Pd2AlSn [P21/c] (-2.4% uniaxial strain along [001]) was studied in DFT (r2SCAN), where its density of states within about 0.4 eV of the Fermi level equals 0.258 states/eV per atom and its uniaxial stress, positive in tension equals -2.605 GPa.